Calculated properties

Compound; Symmetry; Case; Theory; Bulk modulus K [GPa]
Bi2ZrHf3As2; P3m1; -; DFT-PBEsol; 113
Al3Cu5; P3m1; -; EAM (force field); 80
Sn5CoU; P4/mmm; -; PET-OMat-S (machine-learned potential); 67
InSc3O6; R3; -; SevenNet-l3i5 (machine-learned potential); 167
ZnCu2Re; P4/mmm; -; DFT-PBEsol; 197
PdFe5Mn2; P4mm; -; MACE-MPA-0 (machine-learned potential); 121
NbB12; Fm-3m; -; DFT-r2SCAN; 243
GaCuSiTe4; I-4; with the lattice vectors of CuInSiTe4; DFT-HSE06; 26
NbWCr2; Fm-3m; -; MACE-MPA-0 (machine-learned potential); 299
Zn8Co; P-62m; -; PET-OMat-S (machine-learned potential); 76
GaSCl; R3m; -; rev-vdW-DF2; 28
In2GaBN4; I-42m; -; DFT-r2SCAN; 191
Nb5Sb; Cmmm; -; PET-MAD-S 1.6 (machine-learned potential); 151
Mn2Mg2S3Se; C2/m; -; SevenNet-0 (machine-learned potential); 66
LuFeNO; P4/mmm; -; HSEsol; 185
C15 Ni2Sc; -; -; DFT-PBEsol; 159